PBE+D3(BJ) predicts that a two-dimensional crystal of VSn4S10 (C2/m) (1 layer thick) has a height between the outermost atoms of 3.038 Å, a lattice constant a of 3.587 Å and a lattice constant b of 31.48 Å.
PBEsol gives neutral Va(Hf) in a sheet of HfTe3 (supercell of 32 atoms) a height between the outermost atoms of 6.995 Å, a mean outward shift of the defect site's first shell of neighbours of -0.088 Å and a largest shift of a host atom of 0.615 Å.
PBE gives As(Te) in a sheet of Sb2Se2Te (dopant: As, 14.3%) a height between the outermost atoms of 7.236 Å, a mean distance from the doped site to its 6 nearest neighbours of 2.979 Å and a change in area per atom of -0.832 %.
PBE predicts that Pb(Ti) in a sheet of TiCl3 (dopant: Pb, 25%) has a height between the outermost atoms of 2.993 Å, a mean distance from the doped site to its 6 nearest neighbours of 2.882 Å and a change in area per atom of 15.89 %.
PBE predicts that neutral Va(Te) (next to 1 Sn and 2 Zr) in a sheet of ZrSnTe4 (supercell of 36 atoms) has a height between the outermost atoms of 4.045 Å, a mean outward shift of the defect site's first shell of neighbours of 0.620 Å and a largest shift of a host atom of 0.698 Å.
PBEsol gives neutral Bi(Te) (next to 3 Ge) in a sheet of GeBi2Te4 (supercell of 28 atoms at an in-plane biaxial strain of +1%) a height between the outermost atoms of 11.14 Å, a mean outward shift of the defect site's first shell of neighbours of -0.033 Å and a largest shift of a host atom of 0.052 Å.
PBEsol gives neutral Se(S) in a sheet of B6C3SeS2 (supercell of 36 atoms) a height between the outermost atoms of 2.868 Å, a mean outward shift of the defect site's first shell of neighbours of 0.029 Å and a largest shift of a host atom of 0.043 Å.
PBE gives a neutral C vacancy in a sheet of GeC (32-atom cell) a height between the outermost atoms of 0.000 Å, a mean outward shift of the defect site's first shell of neighbours of -0.086 Å and a largest shift of a host atom of 0.086 Å.
PBEsol gives P(S) (site 1 of 3) in a sheet of Ge2S3Se (dopant: P, 8.33%) a height between the outermost atoms of 3.090 Å, a mean distance from the doped site to its 3 nearest neighbours of 2.394 Å and a change in area per atom of -1.114 %.
PBEsol gives Cl(Te) in a sheet of CuTe (dopant: Cl, 25%) a height between the outermost atoms of 3.599 Å, a mean distance from the doped site to its 4 nearest neighbours of 2.392 Å and a change in area per atom of 10.39 %.
PBE predicts that neutral Mo(Se) in a sheet of TaMoS2Se2 (supercell of 36 atoms) has a height between the outermost atoms of 3.729 Å, a mean outward shift of the defect site's first shell of neighbours of 0.062 Å and a largest shift of a host atom of 0.343 Å.
PBE gives Sb substituting for Ta in a sheet of TaSe2 (25% Sb) a height between the outermost atoms of 3.429 Å, a mean distance from the doped site to its 6 nearest neighbours of 2.806 Å and a change in area per atom of 7.354 %.
r2SCAN gives Sb(S) in a sheet of GeS (dopant: Sb, 12.5%) a height between the outermost atoms of 3.133 Å, a mean distance from the doped site to its 3 nearest neighbours of 2.759 Å and a change in area per atom of -2.861 %.
r2SCAN+D3(BJ) predicts that a two-dimensional crystal of Mg2H2O3 (P-3m1) (2 ML) has a height between the outermost atoms of 13.65 Å and a mean spacing of the layers of 7.232 Å.
PBEsol predicts that neutral Va(Se) in a sheet of Sc2SeTe2 (supercell of 35 atoms) has a height between the outermost atoms of 6.688 Å, a mean outward shift of the defect site's first shell of neighbours of 0.289 Å and a largest shift of a host atom of 0.291 Å.
PBEsol predicts that neutral Va(S) (site 2 of 2) in a sheet of Hf3S4Se2 (supercell of 27 atoms) has a height between the outermost atoms of 3.421 Å, a mean outward shift of the defect site's first shell of neighbours of 0.317 Å and a largest shift of a host atom of 0.329 Å.
PBE gives neutral Va(Ga) in a sheet of GaTe (supercell of 36 atoms at an in-plane biaxial strain of +2.4%) a height between the outermost atoms of 4.961 Å, a mean outward shift of the defect site's first shell of neighbours of 0.118 Å and a largest shift of a host atom of 0.708 Å.
PBEsol gives a neutral S vacancy in a sheet of AsSbSTe2 (under +1.5% of biaxial strain in its plane, 35-atom cell) a height between the outermost atoms of 6.748 Å, a mean outward shift of the defect site's first shell of neighbours of -0.004 Å and a largest shift of a host atom of 0.187 Å.
r2SCAN predicts that neutral Va(Sn) in a sheet of ZrSn2S6 (supercell of 27 atoms) has a height between the outermost atoms of 3.249 Å, a mean outward shift of the defect site's first shell of neighbours of -0.336 Å and a largest shift of a host atom of 2.044 Å.
PBE predicts that Bi(Se) (next to 2 Hf and 1 Ta) in a sheet of HfTaSe4 (dopant: Bi, 12.5%) has a height between the outermost atoms of 3.781 Å, a mean distance from the doped site to its 3 nearest neighbours of 3.020 Å and a change in area per atom of -0.571 %.
PBEsol gives Sb(Sn) in a sheet of HfSnS2Se2 (dopant: Sb, 25%) a height between the outermost atoms of 3.239 Å, a mean distance from the doped site to its 6 nearest neighbours of 2.657 Å and a change in area per atom of 0.201 %.
PBEsol gives Sb(Se) in a sheet of In2SeS (25% Sb-doped, at an in-plane biaxial strain of -1.2%) a height between the outermost atoms of 5.810 Å, a mean distance from the doped site to its 3 nearest neighbours of 2.834 Å and a change in area per atom of 0.000 %.
PBEsol gives P(Se) in a sheet of HfSe2 (7.14% P-doped, at an in-plane biaxial strain of -0.8%) a height between the outermost atoms of 3.201 Å, a mean distance from the doped site to its 3 nearest neighbours of 2.517 Å and a change in area per atom of 0.000 %.
PBEsol predicts that P(S) (site 3 of 5) in a sheet of HfSn2S5Se (dopant: P, 6.67%) has a height between the outermost atoms of 3.262 Å, a mean distance from the doped site to its 3 nearest neighbours of 2.558 Å and a change in area per atom of -0.295 %.
PBEsol predicts that neutral Va(Cl) (site 1 of 2) in a sheet of Sc4COCl4 (supercell of 20 atoms) has a height between the outermost atoms of 5.765 Å, a mean outward shift of the defect site's first shell of neighbours of 0.054 Å and a largest shift of a host atom of 0.058 Å.
r2SCAN predicts that a neutral Cl vacancy (site 1 of 2) in a sheet of Zr4N4Cl3Br (36-atom cell) has a height between the outermost atoms of 5.840 Å, a mean outward shift of the defect site's first shell of neighbours of 0.033 Å and a largest shift of a host atom of 0.067 Å.
PBE predicts that neutral Va(Pt) in a sheet of PtSe2 (supercell of 36 atoms) has a height between the outermost atoms of 3.674 Å, a mean outward shift of the defect site's first shell of neighbours of -0.092 Å and a largest shift of a host atom of 0.653 Å.
PBE predicts that neutral Te(Se) in a sheet of WSeTe (supercell of 36 atoms) has a height between the outermost atoms of 3.755 Å, a mean outward shift of the defect site's first shell of neighbours of 0.022 Å and a largest shift of a host atom of 0.085 Å.
r2SCAN predicts that a neutral Zr-on-Hf antisite in a sheet of Hf2ZrS4Te2 (36-atom cell) has a height between the outermost atoms of 3.747 Å, a mean outward shift of the defect site's first shell of neighbours of 0.022 Å and a largest shift of a host atom of 0.025 Å.
PBE predicts that As(Se) in a sheet of FeSe (dopant: As, 5.56%) (remark: doubtful) has a height between the outermost atoms of 2.824 Å, a mean distance from the doped site to its 4 nearest neighbours of 2.324 Å and a change in area per atom of -0.254 %.
PBE gives a neutral O vacancy in a sheet of HfO2 (36-atom cell) a height between the outermost atoms of 1.986 Å, a mean outward shift of the defect site's first shell of neighbours of 0.029 Å and a largest shift of a host atom of 0.052 Å.
PBEsol predicts that neutral As(Ge) (site 1 of 2) in a sheet of GeAsSe (supercell of 24 atoms) has a height between the outermost atoms of 3.495 Å, a mean outward shift of the defect site's first shell of neighbours of 0.080 Å and a largest shift of a host atom of 0.152 Å.